Simulation summary

Task: estimate the LAK on r2SCAN geometries result for a Zn atom (bonded to 4 O at 1.90 to 2.02 Å) in glassy InGaZnO4 (no defects, quench #6) (remark: such values missed their lab check; a learned potential made the glass).
Answer: zinc-67 quadrupolar coupling C_Q 25.9 MHz